First-principles data

We ran PBEsol on HSE06 geometries on the H-H pair (Hᵢ–Hᵢ) in monoclinic hafnium oxide (charge +1, spin 1/2, about C1 symmetry, nucleus: Hf with 7 O at 2.03 to 2.28 Å, 3.55 Å from the atom with the most spin) (remark: hardly checked against measurements for such a metal; this charge is never the stable one; the orbital term is left out, and may be large; the isotropic part lacks core polarization) and found that its isotropic ¹⁷⁷Hf hyperfine coupling a is 10.4 MHz and its axial ¹⁷⁷Hf hyperfine coupling b (A∥ = a + 2b) is -0.44 MHz.